Computed values

the (0001) Zr5Pb3Sn surface in P6_3/mcm, hexagonal was studied in r²SCAN, where its surface energy per unit area equals 1.40 J/m².

Within r²SCAN, the (110) surface of RbCdGeAs2 in P-1 is found to have a surface energy per unit area of 0.31 J/m².

the (100) Nb5W4 surface in I4/mmm, tetragonal was studied in r²SCAN, where its surface energy per unit area equals 3.13 J/m².

Within r²SCAN, the (0001) La3CuGeSe7 surface in P6_3, hexagonal (remark: may be polar) is found to have a surface energy per unit area of 0.61 J/m².